With HSE06 hybrid DFT, we obtain for AgLiGeF6 (P-31c) a calculated band gap of 4.81 eV. With r2SCAN meta-GGA, we obtain for GdBaO2 (R-3m) a largest atomic moment of 6.89 μB, a magnetisation of 0.00 T, a size of the spin polarisation at Fermi level of 0.00 % and a lead of parallel spins over the best other order of -8 meV per magnetic atom. With r2SCAN+rVV10, we obtain for Zr2KSe4 (Cmcm) (remark: the magnetic order is undecided) a net moment of 0.08 μB per atom. Calculations on YCo2Si2 (I4/mmm) with r2SCAN meta-GGA yield a shear modulus of 109 GPa. Calculations on manganese dioxide (MnO2) (I4/m) with r2SCAN+U yield a bulk modulus of 139 GPa. In the lab, MnO2 (phase not stated) shows a bulk modulus of 340 GPa (polycrystal, adiabatic, Birch-Murnaghan fit, initial density 4.31 g/cm3, shock-wave Hugoniot). With r2SCAN+U, we obtain for Mo2Al3Y3O12 (110) (Ia-3d) an ionization potential of 4.42 eV. Calculations on TaO5As (C2/c) with an optimally tuned hybrid (PBE-based, with a spin-orbit correction) yield a calculated excess of the least direct gap over the band gap, by the optimally tuned hybrid of 0.02 eV. Calculations on NaSc2ZrO2N2 (R-3m) (no spin) with r2SCAN meta-GGA yield a density of 4.68 g/cm³, a cohesive energy of 6.35 eV/atom and a states at Fermi level of 0.12 per eV per atom. Calculations on Sn4Y5 (Pnma) with DFT (PBEsol) yield an energy of formation of -0.84 eV per atom. Calculations on Co35BO35N (Pm) with r2SCAN+U yield a largest atomic moment of 2.46 μB, a magnetisation of 0.00 T and a lead of parallel spins over the best other order of -59 meV per magnetic atom. Calculations on Zn3Sc3N (211) (Fd-3m) with r2SCAN meta-GGA yield a surface energy of 1.62 J/m². With r2SCAN meta-GGA, we obtain for the (100) surface of MgInAlSiO6 (P21) an ionization potential of 6.85 eV. Calculations on Ir2Sc3Ca4O4 (I4/mmm) with r2SCAN meta-GGA yield an energy of formation of -2.29 eV per atom. Calculations on Al2Ga2MnRe3Si4 (P4mm) with r2SCAN meta-GGA yield a bulk modulus of 211 GPa. Calculations on Cu2AuO3 (P2/m) with r2SCAN meta-GGA (remark: the magnetic order is undecided) yield a largest atomic moment of 0.58 μB, a magnetisation of 0.15 T and a size of the spin polarisation at Fermi level of 7 %. Calculations on silicon carbide (SiC) (Pmc2_1) (ion: Cu, by: interstitial, directions: 1) with r2SCAN (on a learned potential's structures, which DFT didn't relax again where its forces were small, with any size correction from that potential's own relaxations) yield a migration barrier for interstitial Cu along the easiest path of 2.74 eV. Calculations on the (0001) surface of Pd4Sn (R-3m) with the study of adsorption in HSE06+D4 (starting from r2SCAN's structures) yield an adsorption energy of H by HSE06+D4 of -0.74 eV, an adsorption energy of S by HSE06+D4 of -0.75 eV and an adsorption energy of H less that of S by HSE06+D4 of 0.01 eV. With r2SCAN+rVV10, we obtain for BiBa5O7 (C2/m) a net moment of 0.00 μB per atom. With r2SCAN+rVV10, we obtain for Hg2AgCsSi2Te6 (P-1) a volume of 35.4 Å³ per atom. Calculations on Pt3TbH (R3m) with r2SCAN meta-GGA (remark: 4f moments left out) yield a net moment of 0.00 μB per atom. Calculations on NiHf2Si4SbTe (Cmmm) with r2SCAN meta-GGA yield a shear modulus of 74 GPa and a Young's modulus of 180 GPa. With r2SCAN+rVV10, we obtain for In31MnAs31Se (R3m) a density of 5.57 g/cm³, an energy above competing phases of 9 meV/atom, a cohesive energy of 3.23 eV/atom and a states at Fermi level of 0.00 per eV per atom. With r2SCAN+rVV10, we obtain for AgThRbPo3 (Cmcm) a volume of 36.9 Å³ per atom. With r2SCAN+U+rVV10, we obtain for LiNbO3-type FeGaO3 (R3c) a density of 5.85 g/cm³ and an energy above competing phases of 22 meV/atom. Measurements on FeGaO3 (orthorhombic, Pna21) find a density of 5.53 g/cm³ (single crystal, X-ray density, Ga(2-x)Fe(x)O3 with x near 1, X-ray diffraction).